First-principles data

When Ba2Si [Pnma] is calculated with HSE, the magnetization M is 0.00 μB per atom.
We ran r²SCAN on PdS [P42/mmc] and found that its density is 6.10 g/cm³, its formation energy with respect to competing phases is 8 meV per atom and its cohesive energy is 3.99 eV per atom. In experiments on PdS (P42/m), the density is 6.7 g/cm³ (300 K) and the cohesive energy is 3.75 eV per atom (heats of formation).
We ran r2SCAN+rVV10 on Br2Co2SeTe [No. 25] and found that its highest magnetic moment on any atom is 0.56 μB, its magnetization is 0.00 T, its absolute value of the spin polarization at EF is 0.00 % and its E(lowest non-FM order) − E(FM) is -12 meV per magnetic atom.
When Ba5O6Y [No. 12] is calculated with r2SCAN+rVV10, the magnetization M is 0.00 μB per atom.
When AuK2P [No. 63] is calculated with full matrix elements in PBEsol, on HSE06's bands, the electron mobility μe (full matrix elements) is 87 cm²/(V s).
When Sr3CoN3 [P63/m] is calculated with r²SCAN, the bulk modulus K is 62 GPa.
We ran r2SCAN+rVV10 on CuSnTi [No. 186] and found that its density is 7.69 g/cm³, its formation energy with respect to competing phases is 9 meV per atom, its cohesive energy is 4.44 eV per atom and its Fermi-level density of states is 0.40 per eV per atom.
When Ac3Cu2Pt7 [No. 166] is calculated with r²SCAN, the density is 15.43 g/cm³, the formation energy with respect to competing phases is 24 meV per atom, the cohesive energy is 5.76 eV per atom and the Fermi-level density of states is 0.47 per eV per atom.
We ran HSE on H2NaP [No. 15] and found that its theoretical Eg^dir is 3.26 eV.
We ran r²SCAN on AlCdCuTe3 [No. 8] and found that its theoretical energy band gap is 0.95 eV.
When SnTe5Tl2 [No. 140] is calculated with r2SCAN+rVV10, the heat of formation is -0.24 eV per atom.
We ran r²SCAN on the (111) surface plane of alpha-Sr and found that its work function φ is 2.69 eV. Measurements on Sr (Fm-3m) find a work function of 2.7 eV (photoelectric).
When N3TaZn2 [No. 157] is calculated with HSE, the heat of formation is -0.49 eV per atom.
When Ag2S3 [No. 43] is calculated with DD-r2SCANH with spin-orbit coupling, the theoretical energy band gap is 1.88 eV.
When CaZr2Ir2 [I4/mmm] (spin-orbit: if heavy) is calculated with the Boltzmann equation for a metal (r2SCAN, scaled by Ziman's formula, with PBEsol's spin-orbit correction), the electrical resistivity due to phonon scattering at 77 K in the Ziman approximation, using r2SCAN with any correction for spin-orbit interaction is 7.22 micro-ohm cm.
We ran r²SCAN on Ba2In3Pd [No. 8] and found that its bulk modulus K is 35 GPa.
When BiMg3Pd4 [No. 229] is calculated with r2SCAN+rVV10, the magnetization M is 0.00 μB per atom.
We ran r2SCAN, from the optical spectrum on MgNi2Sn [Fm-3m] and found that its intraband plasma energy ħω_p is 6.54 eV.
We ran a photodiode's simulation (drift-diffusion, with HSE06's gap and AMSET on r2SCAN's bands) on AlBrCa2O3 [No. 129] and found that its photodiode 3 dB bandwidth is 1.30 GHz, its bandwidth × quantum efficiency is 1.17 GHz, its J_sat is 322.3 A/cm² and its quantum efficiency under 193 nm illumination is 90 %.
We ran r²SCAN on the (210) surface plane of BiNiSe [No. 198] and found that its E_surf is 0.60 J/m².
When NaO6RuSr3 [No. 167] is calculated with HSE, the theoretical Eg^dir is 2.93 eV.
We ran r²SCAN on the (011) surface plane of LaLiNdO6Sb [No. 2] and found that its E_surf is 1.01 J/m².
We ran r²SCAN on Zr8C4O3 [C2/m] and found that its ρph(300 K) along the best-conducting direction (r2SCAN) is 39.29 micro-ohm cm.
When the (021) surface plane of Ag3Ba3In [No. 63] is calculated with r²SCAN, the work function φ is 2.33 eV.
When ordered PtCd0.5Zn0.5 [No. 123] is calculated with r²SCAN, the heat of formation is -0.53 eV per atom.
When the (101) surface plane of Sc2Se3 [No. 62] is calculated with r2SCAN+rVV10, the E_surf is 0.71 J/m².
When the (0001) surface plane of Mg2Ni3O8 [No. 166] (spin-paired calculation) is calculated with r2SCAN+U, the ionization energy is 4.98 eV.
We ran r²SCAN on AgInS4Zn2 [No. 121] and found that its volume is 21.9 Å³/atom.
When CdIn2SnAs4 [I-42m] is calculated with HSE06+D3, the magnetization M is 0.00 μB per atom.
We ran r²SCAN on Bi2Sc5 [No. 63] and found that its spectral width of the hyperbolic region is 0.00 eV, its chroma C* is 3, its color coordinate L* is 67.7, its CIELAB a* is 3, its b* is -2 and its lowest principal plasma energy is 0.81 eV.
We ran r²SCAN on Co2In3Sn2Zr4 [No. 55] and found that its G is 51 GPa and its Young's modulus is 131 GPa.
When spinel MgO4Rh2 [No. 227] is calculated with r²SCAN, the largest eigenvalue of κ_lat (r2SCAN, phonon BTE, T = 300 K) is 55.92 W m-1 K-1 and the relative increase in r²SCAN κ_lat at T = 300 K on removing phonon-isotope scattering is 0.52 %.